TM run on CaGe2MnRu (I-4m2, no. 119), FM configuration finished: net magnetic moment μ = 0.54 Bohr magnetons per atom
DFT-r2SCAN run on Nb2Si2Ti (P4/mbm, no. 127), -2.25% biaxial strain parallel to (001), zero out-of-plane strain finished: mean density of states in a window of roughly ±0.2 eV centred on E_F = 0.241 states/eV per atom, strain energy per atom = 25.37 meV/atom, avg. in-plane stress (+ = tension) = -11.83 GPa
HSE03 run on CoRu2 (Cmcm, no. 63) finished: mean density of states in a window of roughly ±0.2 eV centred on E_F = 0.836 states/eV per atom
PET-OMat-S (machine-learned potential) run on Co3GePdSi3 (R3, no. 146) (remark: without LO-TO splitting) finished: highest optical phonon frequency at Γ = 381 cm^-1